phosphorus substituted on an Ni site at the coincidence interface of Pnma NiSi(010) with bilayer graphene, one solute atom in 1.13 nm², cells matched 4:21 at the surfaces, in-plane twist 12.6°, graphene strains 2.4% and 1% by RPBE+D4 (remark: the same calculation in r2SCAN missed its lab check; an idealized interface, with no sites tried inside the graphene) -> Rice-Wang change in work of separation per solute atom, solute on the NiSi fracture surface (negative if embrittling) -0.83 eV
Fe at the coincidence interface of Ru(0001) with β-Si3N4(0001), one solute atom per 1.58 nm², matched at 25:3 surface cells, rotated by 30°, Si3N4 strained by 2.6% and 2.6% by RPBE (remark: the same calculation in r2SCAN missed its lab check; an idealized interface, with no sites tried inside the Si3N4; the fracture surfaces are metastable) -> Rice-Wang change in work of separation per solute atom, solute on the Ru fracture surface (negative if embrittling) 0.12 eV
F on an interstitial site at the (011) twin boundary in C54-structured TiSi<sub>2</sub>, 1 solute atom per 1.13 nm², axes chosen with a < b < c by RPBE (remark: not checked against measurements; the fracture surfaces are metastable; may depend strongly on the coverage) -> Δ(2γ_int) per solute atom in the Rice-Wang model, solute in the as-cleaved position (negative = embrittling) -3.63 eV
Sn at the Σ9 symmetric tilt grain boundary with [1-10] tilt axis and (114) habit plane in fcc Ir, A = 1.25 nm² per solute by PBEsol (remark: only its sign in r2SCAN was checked against measurements; the parted cell's thin grains changed as it relaxed) -> Δ(2γ_int) per solute atom in the Rice-Wang model, solute in the as-cleaved position (negative = embrittling) -1.42 eV
substitutional Cu on the Ni site at the coincidence-site-lattice interface between Si-terminated NiSi<sub>2</sub>(111) and Ti-terminated TiN(111), 1 solute per 0.88 nm², 7:12 surface unit cell match, twist angle 10.9°, TiN strain -2.8% and -2.8% by r2SCAN (remark: this method missed its lab check; an idealized interface, with no sites tried inside the TiN; the conductor would break within itself first) -> Rice-Wang change in work of separation per solute atom, solute on the NiSi<sub>2</sub> fracture surface (negative if embrittling) 0.24 eV, W<sub>sep</sub>(segregated) − W<sub>sep</sub>(clean) per unit area, solute on the NiSi<sub>2</sub> fracture surface 0.04 J m⁻²
N in an interstitial site of the (114) symmetric tilt grain boundary about [1-10] in C11b WSi<sub>2</sub>, A = 0.82 nm² per solute by PBEsol (remark: not checked against measurements) -> Rice-Wang change in cleavage work per impurity atom (negative when embrittling), impurity at its minimum-energy site on either cleaved surface -1.90 eV
S at the Ru(0001)/Ta-terminated WC-type TaN(0001) coincidence interface, 1 solute per 1.01 nm², 16:13 surface unit cell match, twist angle 13.9°, TaN strain 2.2% and 2.2% by RPBE (remark: the same calculation in r2SCAN missed its lab check; an idealized interface, with no sites tried inside the TaN; the conductor would break within itself first) -> Rice-Wang change in work of separation per solute atom, solute on the TaN fracture surface (negative if embrittling) -4.24 eV
tin at the Σ13 (31-40)[0001] symmetric tilt boundary of hexagonal close-packed Ru, A = 0.83 nm² per solute by PBEsol (remark: only its sign in r2SCAN was checked against measurements) -> Rice-Wang change in cleavage work per impurity atom (negative when embrittling), impurity at its minimum-energy site on either cleaved surface -1.91 eV
substitutional Ag on the Al site at the Σ3 (111)[1-10] symmetric tilt grain boundary of CsCl-type RhAl, A = 0.61 nm² per solute by r2SCAN (remark: not checked against measurements; the fracture surfaces are metastable) -> Rice-Wang change in cleavage work per impurity atom (negative when embrittling), impurity at its minimum-energy site on either cleaved surface -0.39 eV, work of separation with solute minus that without, per area (solute at the most stable site of either fracture surface) -0.10 J m⁻², solute segregation energy to the free surface of RhAl, substitutional bulk reference, most favourable site on either fracture surface (negative favours segregation) -0.87 eV
N at the Σ7 (321)[-111] symmetric tilt grain boundary in bcc W, one solute atom per 0.94 nm² by PBEsol (remark: only its sign in r2SCAN was checked against measurements) -> Rice-Wang change in cleavage work per impurity atom (negative when embrittling), impurity at its minimum-energy site on either cleaved surface -1.02 eV
W substituting for Al at the Σ5 (210)[001] symmetric tilt grain boundary in CsCl-type RuAl, one solute atom per 1.19 nm² by r2SCAN (remark: not checked against measurements; the host has moments that may be an artifact) -> Rice-Wang change in cleavage work per impurity atom (negative when embrittling), impurity at its minimum-energy site on either cleaved surface 0.04 eV, work of separation with solute minus that without, per area (solute at the most stable site of either fracture surface) 0.01 J m⁻², solute segregation energy to the free surface of RuAl, substitutional bulk reference, most favourable site on either fracture surface (negative favours segregation) 0.21 eV
Ti substituting for Al at the Σ7 (321)[-111] symmetric tilt grain boundary in CsCl-type NiAl, one solute atom per 0.92 nm² by r2SCAN (remark: not checked against measurements) -> Δ(2γ_int) per solute atom in the Rice-Wang model, solute in the as-cleaved position (negative = embrittling) 0.30 eV, change in work of separation per unit area (solute left in its as-cleaved position) 0.05 J m⁻², solute segregation energy to the free surface of NiAl, substitutional bulk reference, no migration to another surface site after cleavage (negative favours segregation) -0.05 eV
antimony at the coincidence-lattice interface between Mo(110) and bcc Ta(110), 0.63 nm² of interface per solute atom, supercell with 9:8 surface cells, rotation angle 19.5°, in-plane strains in Ta of 1.1% and 1.1% by r2SCAN (remark: this method missed its lab check; an idealized interface, with no sites tried inside the Ta; an atom of the conductor has entered the other material) -> Rice-Wang change in work of separation per solute atom, solute on the Mo fracture surface (negative if embrittling) -3.46 eV, segregation-induced change in ideal work of fracture per unit area, solute ending up on the Mo fracture surface -0.88 J m⁻²
Zn at the coincidence interface of W(001) with TiN(001), one solute atom per 0.80 nm², matched at 8:9 surface cells, rotated by 45°, TiN strained by -0.2% and -0.2% by PBEsol (remark: the same calculation in r2SCAN missed its lab check; an idealized interface, with no sites tried inside the TiN) -> Rice-Wang change in work of separation per solute atom, solute on the TiN fracture surface (negative if embrittling) 2.09 eV
interstitial H at the Σ5 (310)[001] symmetric tilt grain boundary in rock-salt TiN, A = 0.57 nm² per solute by RPBE (remark: not checked against measurements) -> Rice-Wang change in cleavage work per impurity atom (negative when embrittling), impurity at its minimum-energy site on either cleaved surface -0.59 eV
interstitial C at the coincidence interface of C54 TiSi2(001) with Si-terminated 3C-SiC(111), one solute atom per 0.59 nm², matched at 3:7 surface cells, rotated by 10.7°, SiC strained by 1.6% and 1%, with a the shortest axis and c the longest by r2SCAN (remark: this method missed its lab check; an idealized interface, with no sites tried inside the SiC; on the faces it's nearly two separate defects) -> Rice-Wang change in work of separation per solute atom, solute on the TiSi<sub>2</sub> fracture surface (negative if embrittling) -0.33 eV, W<sub>sep</sub>(segregated) − W<sub>sep</sub>(clean) per unit area, solute on the TiSi<sub>2</sub> fracture surface -0.09 J m⁻²